Calculated properties

## initially bare Cu(110), then modified (added Br: 5.6 per nm²), recoil ejection of Br from the surface, kick along the outward normal to the Br atom, which has 2 Br-Cu bonds to the surface and is outermost, 0.72 nm² cell at 0 K, one trajectory after a recoil of 3.989 eV
r2SCAN molecular dynamics results
kinetic energy of the Br along the normal (at 17.16 fs): 3.31 eV
kinetic energy of the Br along the normal (at 37.75 fs): 2.28 eV
kinetic energy of the Br along the normal (at 62.96 fs): 1.48 eV
kinetic energy of the Br along the normal (at 88.48 fs): 1.06 eV
kinetic energy of the Br along the normal (at 123.79 fs): 0.78 eV